- adsorbate-free Ge(001)-(2×1), reaction NH3(g) → NH2* + H* (dissociative adsorption) at neighbouring atoms of two dimers in one row (bare Ge and bare Ge), 2.56 nm² cell: transition-state theory on rev-vdW-DF2//r2SCAN+rVV10 (remark: r2SCAN+rVV10 missed its lab check on barriers) log10 of the number of barrier crossings per second per free site from the gas at 1 Torr, 300 °C 0.1, log10 of the number of barrier crossings per second per free site from the gas at 1 Torr, 400 °C 0.4, log10 of the number of barrier crossings per second per free site from the gas at 1 Torr, 500 °C 0.6, log10(k/s⁻¹) from the adsorbed state at 300 °C 2.6, log10(k/s⁻¹) from the adsorbed state at 400 °C 4.0, log10(k/s⁻¹) from the adsorbed state at 500 °C 5.0
- isolated neutral C–Tc atom pair, lowest electronic state found, the interaction energy over the bare nuclei's repulsion: scalar-relativistic r2SCAN (remark: not checked against measurements) V(r)/[Z₁Z₂e²/(4πε₀r)] at a separation of 0.45 Å 0.0883, V(r)/[Z₁Z₂e²/(4πε₀r)] at a separation of 0.5 Å 0.0726, V(r)/[Z₁Z₂e²/(4πε₀r)] at a separation of 0.6 Å 0.0498